We ran HSE03 on a (1 0 0)-oriented CaFeO2Cl surface (C2/m, #12) (4.7 Å thick film) (remark: not the ground state; doubtful: this k-mesh is coarse for a metal) and found that its vacuum work function is 5.2 eV.

When a two-dimensional structure of CuO2 (copper peroxide) (R-3m, #166) (1 monolayer) is calculated with rev-vdW-DF2, the D(E) averaged from about 0.2 eV below to about 0.2 eV above E_F is 1.603 states/eV per atom.

We ran GGA-PBEsol on CoPt2Cu4 (P1, #1) and found that its D(E) averaged from about 0.4 eV below to about 0.4 eV above E_F is 0.759 states/eV per atom, its spin polarization ratio near the Fermi energy is -50.82 %, its maximum spin magnetic moment on a single atom is 1.700 μ_B and its enthalpy of mixing ΔH_mix from the R3 end members Pt3Cu4 and Co3Cu4 is -14.86 meV/atom.

When a Pb-on-In substitution (3-fold site) in In2S (indium(I) sulfide) (R-3m, #166) (1 of 16 replaced) is calculated with optB88-vdW, the D(E) averaged from about 0.4 eV below to about 0.4 eV above E_F is 0.335 states/eV per atom.